First-principles data

Formula & Symmetry & Case & Functional & Remark & Result \\
\hline
In3B3P5As & P3m1 & Al substituting for In (site 2 of 3), 1 in 9 & r2SCAN meta-GGA & - & substitution energy -1.41 eV \\
CrMn$_2$Co & P4/mmm & (110) surface plane, 6.0 Å film & GGA-PBEsol & doubtful & mean nearest-neighbour distance 2.410 Å; film thickness (nucleus to nucleus) 4.022 Å; minimum distance between any two atoms 2.373 Å \\